First-principles data

According to r2SCAN ΔSCF on r2SCAN+rVV10 geometries, a surface Zn atom (bonded to 4 O; 1.3 Å below the adsorbate-free surface's top heavy atom; one of 2 alike) beside intact adsorbed H2O on hydroxylated wurtzite ZnO(0001), with 5.6 bridging OH per nm² (coverage 0.92 per nm²) (remark: the slab has an unscreened polarization field; the slab's own field lowers the top's lines by roughly 0.2 eV against the substrate's; a bond of the surface opens) has a Zn 2p3/2 core-level shift with respect to the substrate line of 0.43 eV and a Zn 2p3/2 XPS shift due to initial-state effects, measured from the substrate's own peak of 0.22 eV.